First-principles data

| Formula | Case | Theory | Remark | Result |
|---|---|---|---|---|
| HfI4 adsorbed on bare cubic TaN(100), distorted | coverage 0.65 per nm², intact | r2SCAN+rVV10 | distant slab atoms move, so it may depend on the cell's size; the thin slab distorts; the surface is metastable, as it has a lower form | Bader charge on the adsorbate (net, positive for electron loss) -0.52 e; ΔWF on adsorption 0.35 eV |
| Si2Cl6 adsorbed on fluorinated bixbyite Y2O3(111), with 3.1 bridging F per nm² | coverage 0.52 per nm², intact | r2SCAN+rVV10 | at best metastable, as a reacted form is lower in r2SCAN+rVV10 | Bader charge on the adsorbate (net, positive for electron loss) -0.04 e; vacuum level shift ΔE$_{vac}$ due to adsorption 0.76 eV |
| SiH$_3$Cl on Si-terminated Mo$_3$Si(110) with 17.7 F atoms per nm² preadsorbed | surface cell area 1.35 nm² | rev-vdW-DF2 | the surface itself rearranges | Bader charge on the adsorbate (net) 0.03 e; adsorption-induced work function shift Δφ -0.10 eV; upper end of the adsorbate's harmonic vibrational spectrum 2205 cm⁻¹ |
| cyclo[C(CHCO)CHCHCHCH] adsorbed on Rh(100) | - | rev-vdW-DF2 | - | Bader charge on the adsorbate (net) -0.71 e; work-function difference between the surface with and without the adsorbate, one adsorbate per 1.16 nm² -0.69 eV; upper end of the adsorbate's harmonic vibrational spectrum 3069 cm⁻¹ |
| CH3 adsorbed on Al/Ir-terminated IrAl(110) precovered with 7.8 Cl per nm² | 1.02 nm² cell | rev-vdW-DF2 | the layer rearranges into a higher form than its reference, and a lower one may exist | Bader charge on the adsorbate (net) -0.13 e; adsorption-induced work function shift Δφ 0.40 eV; upper end of the adsorbate's harmonic vibrational spectrum 3076 cm⁻¹ |
| IrCp(CO)2 adsorbed on Ir(111) precovered with 5.6 NH per nm² | 1.61 nm² cell | rev-vdW-DF2 | the layer rearranges into a lower form than its reference; the layer has a lower arrangement that the search missed; the search may have missed a lower arrangement of the layer | Bader charge on the adsorbate (net) -0.32 e; adsorption-induced work function shift Δφ -0.02 eV; upper end of the adsorbate's harmonic vibrational spectrum 3164 cm⁻¹ |
| CH$_3$CHCH$_3$ surface species on NiSi(010) with Ni and Si in the outermost layer (axis lengths b < a < c) | - | rev-vdW-DF2 | - | Bader charge on the adsorbate (net) -0.62 e; work-function difference between the surface with and without the adsorbate, one adsorbate per 1.16 nm² -0.31 eV; upper end of the adsorbate's harmonic vibrational spectrum 2976 cm⁻¹ |
| WCl$_5$/fluorinated rutile-TiO$_2$(110) (F_t 5.2 nm⁻², F_br 5.2 nm⁻²) | non-dissociative adsorption, θ = 0.87 nm⁻² | r2SCAN+rVV10 | a self-trapped state could be lower; the gap nearly closes, so it's sensitive to the cell and method; the surface is metastable, as it has a lower form | Bader charge on the adsorbate (net, positive for electron loss) 0.65 e; vacuum level shift ΔE$_{vac}$ due to adsorption -1.10 eV; absolute Hirshfeld spin moment of the adsorbate 0.16 μB |
| OH adsorbed on Mo(321) precovered with 1.2 C6H6 per nm² | 1.67 nm² cell | rev-vdW-DF2 | - | Bader charge on the adsorbate (net) -0.61 e; adsorption-induced work function shift Δφ -0.02 eV; upper end of the adsorbate's harmonic vibrational spectrum 3601 cm⁻¹ |
| SiH$_3$SiHSiH$_3$ adsorbed on the Si-terminated (10$\bar{1}$2) face of NbSi$_2$ after preadsorption of 3.9 N(CH$_3$)$_2$ species per nm² | surface cell area 1.53 nm² | rev-vdW-DF2 | the surface itself rearranges; the layer rearranges into a higher form than its reference, and a lower one may exist; an adsorbed state may be short-lived | Bader charge on the adsorbate (net) -0.65 e; adsorption-induced work function shift Δφ 0.16 eV; upper end of the adsorbate's harmonic vibrational spectrum 2151 cm⁻¹ |
| CH$_3$ adsorbed on Si-terminated tetragonal MoSi$_2$(112) precovered with 1.8 C$_6$H$_6$ per nm² | surface cell area 1.65 nm² | rev-vdW-DF2 | an adsorbed state may be short-lived | Bader charge on the adsorbate (net) -0.65 e; adsorption-induced work function shift Δφ -0.01 eV; upper end of the adsorbate's harmonic vibrational spectrum 3017 cm⁻¹ |
| BCl3 adsorbed on bare InAs(110) | coverage 0.64 per nm², intact | r2SCAN+rVV10 | - | Bader charge on the adsorbate (net, positive for electron loss) -0.52 e; vacuum level shift ΔE$_{vac}$ due to adsorption 0.40 eV |